According to r2SCAN+U+rVV10, SrFeScO4 (space group P21/m) has an atomic volume of 13.6 Å^3/atom.
At the r2SCAN meta-GGA level, PdGeF$_{8}$ (space group Imm2, #44) shows an atomic volume of 11.8 Å^3/atom.
According to r2SCAN+rVV10, chalcopyrite cadmium silicon arsenide has an atomic volume of 23.7 Å^3/atom.
At the r2SCAN+rVV10 level, MnSnO$_{3}$(OH) (space group Cc, #9) shows an atomic volume of 9.8 Å^3/atom.
At the r2SCAN meta-GGA level, Ba₂ScPaO₆ (space group Fm3̄m, No. 225) shows an atomic volume of 15.7 Å^3/atom.
At the r2SCAN+U+rVV10 level, MnCr$_{2}$O$_{8}$ (space group P-3, #147) shows an atomic volume of 12.9 Å^3/atom.
At the r2SCAN meta-GGA level, Ba2Ca5LaRu (space group Cmcm) shows an atomic volume of 42.4 Å^3/atom.
According to GGA-PBE, Ta$_{2}$WOs$_{3}$Si$_{3}$ (space group Ima2, #46) has an atomic volume of 14.7 Å^3/atom.